According to r2SCAN, HfRhNiSn (space group F-43m) has a volume per atom of 16.1 Å³ per atom.

According to PBEsol, Cu1 In4 Ni1 (space group P4/mmm) (constrained to the NiAuIn4 lattice) has a lowest Γ-point phonon frequency excluding acoustic modes (imaginary reported as negative) of 62.81 cm-1.